Computed values

compound & case & functional & remark & reaction energy ΔE$_r$ (E$_{FS}$ − E$_{IS}$) [eV] \\
\hline
O vacancy near the interface of amorphous HfO$_2$ on one-layer MoS$_2$ & 6.1 Å into the amorphous HfO2 from interface 1, total charge +2, reaction: H in the O vacancy + H on a nearby anion → the vacancy + H2 & HISS & one path at one site in one model; the reactants have a lower arrangement; the products have a lower arrangement; not checked against measurements & 0.35 \\
threefold-coordinated Ge with a dangling bond, bonded to two Ge and one Si, near the interface of SiO$_2$ on strain-relaxed Si$_{0.25}$Ge$_{0.75}$(001) & 0.5 Å into the Si0.25Ge0.75 from interface 2, total charge 0, reaction: Ge• + H2O → Ge-OH + H & r2SCAN & one path at one site in one model; the released atom ends up bonded, not free; an end point may not be fully relaxed; the path dips below its end; not checked against measurements & 1.55 \\
a Ge dangling bond (backed by two Si and one Ge) near the interface of SiO2 on relaxed Si0.75Ge0.25(001) & 0.9 Å into the Si0.75Ge0.25 from interface 1, total charge 0, reaction: Ge-H → bare Ge + H in a nearby bond & HISS & one path at one site in one model; the products have a lower arrangement; the same calculation in HSE06 missed its lab check & 2.13 \\
dangling bond on a Ga atom back-bonded to two As and one O, near the interface between Al$_2$O$_3$ and GaAs(001) terminated by Ga & 0.8 Å into the GaAs from interface 1, the upper cation-terminated (001) face of GaAs against Al2O3, total charge 0, reaction: among the atoms of Ga-H + HF, a step that breaks Ga-H, Al-O, Al-O, O-Al and F-H and forms Ga-O, O-Al, O-Al, Al-F, Al-F, Al-O, Al-O and H-H & r2SCAN & one path at one site in one model; the start is hardly a minimum; the products have a lower arrangement; not checked against measurements & -1.37 \\
a Ge dangling bond (backed by two Si and one Ge) near the interface of SiO2 on relaxed Si0.5Ge0.5(001) & 0.9 Å into the Si0.5Ge0.5 from interface 1, total charge 0, reaction: Ge• + HCl → Ge-Cl + H & r2SCAN+rVV10 & one path at one site in one model; the released atom ends up bonded, not free; an end point may not be fully relaxed; the path dips below its start; the path dips below its end; the products have a lower arrangement; not checked against measurements & -0.32 \\
a Si dangling bond (backed by three Si) near the interface of HfSiO4 on Si(001) & 0.5 Å into the Si from interface 2, the lower (001) face of Si against HfSiO4, total charge 0, reaction: Si• + HCl → Si-Cl + H & r2SCAN & one path at one site in one model; the released atom ends up bonded, not free; not checked against measurements & -1.32 \\
Ga DB backed by three N atoms near the interface of SiO$_2$ with the polar faces of Al$_{0.25}$Ga$_{0.75}$N & 0.6 Å into the Al0.25Ga0.75N from interface 1, the metal face, (0001), of Al0.25Ga0.75N against SiO2, total charge 0, reaction: among the atoms of Ga-H + NH3, a step that breaks Ga-H, Ga-O and N-H and forms Al-N, Al-H, Ga-O and H-H & HISS & one path at one site in one model; the H2 is bound to the site; not checked against measurements & 1.39 \\
oxygen vacancy near the HfO$_2$/Si(001) interface & 6.5 Å into the amorphous HfO2 from interface 1, the upper (001) face of Si against HfO2, total charge 0, reaction: the O vacancy + H2 → 2 H on its cations & r2SCAN & one path at one site in one model; the start was held apart, and is no minimum; the H2 is bound to the site; not checked against measurements & -1.96 \\
non-defect Al-O bond near the interface of a-SiO$_2$ covered by a-Al$_2$O$_3$ & 0.1 Å into the amorphous Al2O3 from interface 2, total charge 0, reaction: Al-O + H2 → Al-H + H-O & RPBE & one path at one site in one model; the bonds that change differ from those named; not checked against measurements & 0.60 \\
V_O near the orthorhombic HfO$_2$(100)/amorphous SiO$_2$ interface & 1.8 Å into the orthorhombic HfO2 from interface 1, total charge 0, reaction: the O vacancy + H2 → 2 H on its cations & RPBE & one path at one site in one model; an end point may not be fully relaxed; the path dips below its end; not checked against measurements & -0.90 \\